DFT results

a-InGaZnO4 at a low density of 5.24 g/cm³, O atom (bonded to 2 In and 1 Ga at 1.83 to 2.11 Å), pristine, quenched model 1
functional: r2SCAN with semicore states
remark: such values missed their lab check; a learned potential made the glass
¹⁷O quadrupolar coupling constant C_Q: 5.94 MHz

Si(111):Cl (1 Cl per top Si), etch step (*Si)3SiCl + MeOH(g) → (*Si)3Si(OCH3) + HCl(g) (MeOH replacing Cl), simulation cell of 1.15 nm²
functional: r2SCAN+rVV10
change in the slab's outward dipole per simulation cell on going from the unreacted surface to the saddle point: 0.29 e Å
Hirshfeld (stockholder) charge of the reacting silicon atom in the activated complex: 0.15 e
Hirshfeld (stockholder) charge of the reacting chlorine atom in the activated complex: -0.18 e
Hirshfeld (stockholder) charge of the reacting oxygen atom in the activated complex: -0.11 e
Hirshfeld (stockholder) charge of the reacting hydrogen atom in the activated complex: 0.10 e
Δμ per cell along the outward normal (final minus initial surface, any gaseous product removed): 0.18 e Å

a-Ga-Zn-O (cation ratio Ga:Zn = 5:1), O atom (bonded to 3 Ga; 3.93 Å from the defect) at an O vacancy (charge 0; the missing O was bonded to 3 Ga; nearest metals Ga at 1.5 Å, Ga at 1.6 Å, Ga at 2.2 Å, Ga at 3.4 Å and Ga at 3.7 Å)
functional: r2SCAN meta-GGA
remark: not checked against measurements; a learned potential made the glass; with the core hole its sign may differ
O 1s BE shift (initial state only) vs. mean O BE of the defect-free film: 0.24 eV
O 1s BE shift (initial state only, same atom, defective minus pristine): 0.03 eV

tetragonal (P42/nmc) HfO2, clamped to the polar phase's (011) plane at 0% biaxial strain, in its own lowest orientation
functional: r2SCAN meta-GGA
remark: the same calculation in r2SCAN+rVV10 missed its lab check
total energy relative to the ferroelectric orthorhombic (Pca2_1) film: 85.0 meV per formula unit

amorphous Ta2O5 surface with an OH density of 4.7 nm⁻², reaction O-H* + MoCl5 → O-MoCl4* + HCl at a full inhibitor layer of (dimethylamino)trimethylsilane (bound by SiMe3(NMe2) + H* → SiC3H9* + C2H7N; 3.9 per nm²), less one molecule per cell,, A = 1.27 nm² per cell
functional: r2SCAN+rVV10
remark: not checked against measurements; a product has no bond to the surface, and might desorb; a surface atom is drawn up, over an unknown barrier; one patch of a glass that a learned potential made; the slab has a lower form
E(separated products) − E(separated reactants): 0.96 eV

the gas-phase oxidative addition Ru(cymene) + H2O → RuH(cymene)(OH), cymene: p-cymene
functional: r2SCAN-D4//ωB97X-D3(BJ) (ωB97X-V for some structures)
remark: the same calculation in ωB97M-V missed its lab check on activation energies
298 K activation enthalpy for the triplet channel measured from the separated-reactant asymptote: -9.3 kJ mol⁻¹

isolated Cu adatom on one Pt layer pseudomorphic with Ir(111)
functional: transition-state theory on PBEsol with r2SCAN+rVV10's prefactor
remark: not checked against measurements; the added element's arrangement is assumed
single-path hopping rate in the most favorable direction at 25 °C: 3.3e+09 s⁻¹
single-path hopping rate in the most favorable direction at 100 °C: 1.2e+10 s⁻¹
single-path hopping rate in the most favorable direction at 250 °C: 5.6e+10 s⁻¹

Ru(CH3)Cl3(ads) → RuCl3(ads) + CH3(ads) on Ru(0001)
functional: rev-vdW-DF2
remark: this method puts whole depositions too far uphill
energy of reaction with all species adsorbed separately: 0.05 eV

an isolated pair of neutral Si atoms, lowest electronic state found, relative to the separate atoms
functional: scalar-relativistic r2SCAN
remark: not checked against measurements
V(r = 0.4 Å): 956.9 eV
V(r = 0.45 Å): 741.6 eV
V(r = 0.5 Å): 551.9 eV
V(r = 0.6 Å): 310.0 eV
V(r = 0.7 Å): 184.2 eV
V(r = 0.8 Å): 115.7 eV

a shorted capacitor of wurtzite Al0.86Sc0.14N (0001) between Cu(111) electrodes, 8 cation planes thick, ordered alloy with zigzag chains of the rarer cation, fcc Cu strained to fit the film, abrupt single-domain model
functional: PBEsol on r2SCAN+rVV10 geometries
remark: the same calculation in r2SCAN+rVV10 missed its lab check; includes any change in the interface's bonding
ΔΦB for electrons (P away from electrode − P toward electrode): 0.11 eV

reaction ScOBr(g) + e⁻ → ScBr⁺(g) + O(g) + 2e⁻
functional: CCSD(T)//ωB97X-D3(BJ)
remark: not checked against measurements; some of this molecule's thresholds have a large triples correction
thermodynamic energy threshold E_thr at 0 K: 13.83 eV

amorphous 3:1:1 indium-gallium-zinc oxide, O atom (bonded to 3 In and 1 Ga; 3.31 Å from the defect) at an O vacancy (charge 0; the missing O was bonded to 2 In and 2 Zn; nearest metals In at 1.8 Å, Zn at 2.0 Å, Zn at 2.1 Å, In at 2.4 Å and Zn at 3.2 Å)
functional: HSE06 on r2SCAN geometries
remark: such values missed their lab check; a learned potential made the glass
¹⁷O quadrupolar coupling constant C_Q: -1.32 MHz